Task: estimate the SevenNet-0 (machine-learned potential) result for FeMg$_2$Br$_6$ (Fm$\bar{3}$m) (remark: without LO-TO splitting).
Answer: highest optical phonon frequency at Γ 306 cm⁻¹